Simulation summary

At the hybrid DFT (HSE06) level, an Al_Zn center (site 5 of 5) in ordered Mg0.375Zn0.625S0.875Se0.125 (P3m1, No. 156) (1 in 15) shows a calculated max. energy gap near EF of 2.478 eV and a calculated E_LUMO − E_HOMO of 0.000 eV.

According to DFT (r2SCAN), a Mn_Fe center in iron titanium oxide (Fe2TiO5) (C2/c, No. 15) (1 in 8) (remark: doubtful) has a calculated max. energy gap near EF of 0.666 eV. When undoped Fe2TiO5 (Cmcm) is measured, the band gap is 2.2 eV.